Calculated properties

1. bare W(110), reaction HfCp2Me2 → Hf(C5H5)2Me* + Me* (HfCp2Me2 = bis(cyclopentadienyl)dimethylhafnium) at a full inhibitor layer of trimethoxy(propyl)silane (bound by Si(nPr)(OMe)3 → SiC5H13O2* + CH2O* + ½ H2; 2.0 per nm²), less one molecule per cell,, 1.48 nm² cell, gas at 10 Pa: transition-state theory on r²SCAN+rVV10 (remark: not checked against measurements; from a constrained structure, not a true saddle; the product can fall back, so it assumes a further step that takes 1 s; the reference layer relaxed to a lower form; the true top may be higher; with estimated vibrations) log10 of the site-normalised net rate (s⁻¹) at 150 °C, parallel reactions not considered -8.1, log10 of the site-normalised net rate (s⁻¹) at 250 °C, parallel reactions not considered -6.5, log10 of the site-normalised net rate (s⁻¹) at 350 °C, parallel reactions not considered -5.8
2. a-InGaZnO4 cooled at a rate of 270 × 10¹² K/s, Ga atom (neighbours O at 1.80, 1.83 and 1.90 Å; H at 1.64 Å; nearest metal Zn at 3.07 Å; 1.64 Å from the defect) at an O vacancy holding two H (charge +2; as one H on metal and a hydroxyl; the missing O was bonded to 2 Ga and 1 Zn; nearest metals Ga at 1.8 Å, Zn at 1.9 Å, Ga at 2.4 Å, In at 2.8 Å and Zn at 3.6 Å): LAK on r²SCAN geometries (remark: such values missed their lab check; a learned potential made the glass; includes a lasting rearrangement of the glass) ⁷¹Ga QCC (C_Q) -16.7 MHz, electric-field-gradient (EFG) asymmetry η 0.15
3. alpha-quartz SiO2, Fe_Si defect, charge -2, spin 2, about C2 symmetry, nucleus: Fe with 4 O at 1.95 Å, part of the defect and with the most spin: hybrid DFT (HSE06) (remark: transition-metal guests' couplings missed their lab check; the orbital term is left out, and may be large) smallest-magnitude eigenvalue of the iron-57 hyperfine A-tensor -7.75 MHz, ⁵⁷Fe hyperfine principal value of intermediate magnitude -24.7 MHz, ⁵⁷Fe hyperfine A-tensor principal value (largest in magnitude) -26.7 MHz, core-polarization contribution to the ⁵⁷Fe isotropic hyperfine coupling constant -30.7 MHz
4. Si36O75H6 model of amorphous SiO2 with a 1:6 OH-to-Si ratio, one He atom: transition-state theory on PBE0-D3(BJ) on r²SCAN+rVV10 geometries (remark: not checked against measurements; the glass is a bond-switching model; uncertain by an order of magnitude or more; a real film may be far more permeable) log10 permeability in mol/(m s Pa) at 25 °C (dilute-gas limit, median of 5 cells) -17.3, log10 permeability in mol/(m s Pa) at 200 °C (dilute-gas limit, median of 5 cells) -15.8, log10 permeability in mol/(m s Pa) at 400 °C (dilute-gas limit, median of 5 cells) -15.0
5. interstitial O in amorphous In-Ga-Zn oxide (In:Ga:Zn = 10:1:1): HSE06 (relaxed in HSE06) (remark: a learned potential made the glass; not checked against measurements, and a related check on crystals missed) standard deviation over sites of the effective correlation energy U 0.50 eV
6. gas-phase ligand exchange between NbCl5 and Si2H6 to form NbHCl4 and SiH3SiH2Cl: CCSD(T)//ωB97X-D3(BJ) (remark: not checked against measurements) 298 K reaction enthalpy 17.5 kJ/mol
7. Ru(0001), with a quarter layer of O in hcp hollows (2×2), O atom (bonded to C and Si; one of 2 alike) of intact adsorbed Si(OEt)4, coverage 0.99 per nm²: r²SCAN ΔSCF on r²SCAN+rVV10 geometries (remark: its lab check passed, but had no case like this; the hole is probably overscreened in this small cell) BE(O 1s) relative to the Fermi edge with single-line experimental calibration 532.61 eV
8. reaction SiH2OC(CH3)(CHC(CH3)(O))* → SiHOC(CH3)(CHC(CH3)(O))* + H* on Ni/Si-terminated NiSi(010) (axes b < a < c): optB88-vdW//rev-vdW-DF2 (remark: not checked against measurements) surface reaction energy ΔE, each adsorbate in its own cell -0.10 eV